r²SCAN gives Sc2ZrZn2 (space group P4/mbm) a spectral width of the indefinite-permittivity range of 0.00 eV and a mean ε2 over 800–2500 nm (interband only, no Drude term) of 44. r²SCAN predicts that LaHf2Ni9 (space group R-3m) has a magnetic polarization J of 0.034 T and a spin polarization at the Fermi level of -41 %. r²SCAN predicts that Ni4GeSb (space group Cmcm) has a volume of 13 A^3/atom. r²SCAN predicts that CuRh(SO4)2 (space group C2/m) has an elastic shear modulus of 26.2 GPa, an elastic modulus of 69.2 GPa, a negative ratio of transverse to axial strain of 0.32, a crystal density of 4.31 g/cc, a bulk modulus B of 51.2 GPa and a universal anisotropy of 4.3. r2SCAN+rVV10 predicts that HgTl2S (space group R3m) has a partial DOS of Hg 5d states at EF per eV and Hg atom of 0.001, a partial DOS of Tl 6s states at EF per eV and Tl atom of 0.022, a partial DOS of Tl 6p states at EF per eV and Tl atom of 0.11 and a partial DOS of S 3p states at EF per eV and S atom of 0.055. r2SCAN+U gives CsIn2PuBr6 (space group P1) a mean net atomic charge of Cs from Bader analysis of 0.87 e, a mean net atomic charge of In from Bader analysis of 0.73 e, a mean net atomic charge of Pu from Bader analysis of 1.95 e and a mean net atomic charge of Br from Bader analysis of -0.71 e. r²SCAN gives BaMg12 (space group I4/mmm) an absorption cross section per particle volume (C_abs/V) for a small sphere immersed in water, 400 to 700 nm of 9.8 μm²/μm³ and an absorption cross section per particle volume (C_abs/V) for a small sphere immersed in water, 700 to 1350 nm of 2.2 μm²/μm³. r²SCAN predicts that Cu5Au2Zn4 (space group C2/m) has a volume of 13 A^3/atom. r2SCAN+rVV10 predicts that CoAu2(CN)8·8H2O (space group P-1) has an average Bader volume of Co of 8.9 Å3, an average Bader volume of Au of 19.9 Å3, an average Bader volume of C of 11.6 Å3, an average Bader volume of O of 18.3 Å3, an average Bader volume of N of 21.6 Å3 and an average Bader volume of H of 1.8 Å3. r²SCAN predicts that CuMnIn4S8 (space group R3m) has a partial DOS of Cu 3d states at EF per eV and Cu atom of 0.46, a partial DOS of Mn 3d states at EF per eV and Mn atom of 0.61, a partial DOS of In 5s states at EF per eV and In atom of 0.005, a partial DOS of In 5p states at EF per eV and In atom of 0.011 and a partial DOS of S 3p states at EF per eV and S atom of 0.24. r2SCAN+rVV10 gives C4H12O3Si (space group P2_1/c) an electron effective mass me* at 2° from a of 0.60 m_0, an electron m* at 2° relative to the a–b plane normal of 1.5 m_0 and a me* along b of 2.1 m_0. r2SCAN+rVV10 predicts that KAlS4 (space group P-1) has a volume of 25 A^3/atom. r²SCAN gives GdNiGe3 (space group Cmmm) a magnetic moment per atom of 0.0 μ_B/atom. r²SCAN predicts that La3Ir2Zn9 (space group Immm) has a ρλ along the worst axis of 26.3 ×10⁻¹⁶ Ω m². r2SCAN+U+rVV10 predicts that MgNiI4 (space group P2/m) has an effective mass of holes in the b direction of 0.36 m_0, a m*h (∥ [101]) of 3.1 m_0 and a m*h (∥ [10−1]) of 4.2 m_0. r2SCAN shifted to the HSE06 gap + SOC predicts that Na2AuBi (space group Cmcm) has a computed absorption onset relative to the band gap of 0.02 eV, a lowest photon energy with direct absorption coefficient α_dir ≥ 10 μm⁻¹ of 0.73 eV, a direct optical absorption coefficient α at λ = 589 nm of 47 per μm and a η_max of an ideal 0.5 μm thick solar cell (direct transitions only) of 9.4 %. r²SCAN predicts that NbNi2Zn (space group Pmmn) has a ΔHf of -0.2 eV/atom. r2SCAN+U gives PuVF6 (space group P-1) a ΔHf of -3.6 eV/atom. r2SCAN+rVV10 predicts that FrSrAs (space group P4/nmm) has a shortest Sr–As distance of 3.12 Å and a shortest Fr–As distance of 3.67 Å. r²SCAN predicts that YZrGa3 (space group Cmcm) has a reflectance at 450 nm of 42 %, a reflectance at 550 nm of 46 %, a reflectance at 633 nm of 49 % and a reflectance at 650 nm of 49 %. r2SCAN+U predicts that Ag2PdCr2O6 (space group C2/m) has a m*_DOS (electrons) of 2.0 m_0, an effective density of states for electrons at room temperature of 7.2e+19 cm⁻³, an E(next same-spin CB) − E(lowest CB) of 0.42 eV, a hole effective mass of 3.2 m_0, a valence band DOS mass of 3.2 m_0 and an effective valence band density of states (300 K) of 1.5e+20 cm⁻³. r²SCAN gives La6FeNi2 (space group P2_1/c) a ρλ along the worst axis of 34.7 ×10⁻¹⁶ Ω m². r²SCAN gives Fe3Rh4Sn (space group P4/mmm) an average Bader volume of Fe of 10.4 Å3, an average Bader volume of Rh of 16.6 Å3 and an average Bader volume of Sn of 14.8 Å3. r²SCAN predicts that MnPt2 (space group I41/amd) has a ΔHf of -0.6 eV/atom. r²SCAN gives BaNi5Ge3 (space group Cmcm) a number of 4p electrons per germanium atom in filled states of 3.3 and a centroid of the occupied Ge 4p PDOS (EF = 0) of -3.54 eV. r²SCAN gives SrMg2Au2Zn2 (space group R-3m) a bare plasma frequency ωpl of 5.81 eV, an rms Fermi velocity ⟨v_F²⟩^(1/2) of 8.04 ×10⁵ m/s, an electrical resistivity times electron MFP of 12.8 ×10⁻¹⁶ Ω m², a minimum unscreened plasma frequency of 3.91 eV, a maximum plasma frequency of 6.55 eV and a product of resistivity and electron mean free path along the most favourable axis of 10.4 ×10⁻¹⁶ Ω m². r2SCAN+rVV10 shifted to the HSE06 gap predicts that C12H19N3O5 (space group C2) has a lowest photon energy with direct absorption coefficient α_dir ≥ 1 μm⁻¹ of 4.86 eV, a computed absorption onset relative to the band gap of 0.03 eV, a lowest photon energy with direct absorption coefficient α_dir ≥ 10 μm⁻¹ of 4.86 eV, a direct optical absorption coefficient α at λ = 589 nm of 0.00 per μm and a η_max of an ideal 0.5 μm thick solar cell (direct transitions only) of 0.0 %. r²SCAN predicts that YFeIrGe2 (space group I-4m2) has a ρλ along the worst axis of 27.1 ×10⁻¹⁶ Ω m². r²SCAN predicts that HfTiRh (space group P4/nmm) has a number of 5d electrons per hafnium atom in filled states of 3.0, a centroid of the occupied Hf 5d PDOS (EF = 0) of -2.01 eV, a number of 3d electrons per titanium atom in filled states of 2.8, a centroid of the occupied Ti 3d PDOS (EF = 0) of -1.65 eV, a number of 4d electrons per rhodium atom in filled states of 8.3 and a centroid of the occupied Rh 4d PDOS (EF = 0) of -3.31 eV. r²SCAN gives Pd8SnBi2 (space group C2/m) an elastic modulus c11 of 142 GPa, an elastic modulus c12 of 112 GPa, an elastic modulus c13 of 105 GPa, an elastic modulus c22 of 158 GPa, an elastic modulus c23 of 128 GPa and an elastic modulus c33 of 207 GPa. r²SCAN gives V4InC2As (space group P-6m2) a bulk modulus B of 159 GPa. r2SCAN + SOC gives C15H17NO2 (space group P-1) an electronic band gap at the r2SCAN+SOC level of 3.47 eV.